Simulation summary

Crystal & Space group & Method & Average volume per atom [Å³/atom] \\
\hline
Co3 Si1 & Fm$\bar{3}$m & r2SCAN & 10.6 \\
LaSnP2 & P4/nmm & PBE & 26.2 \\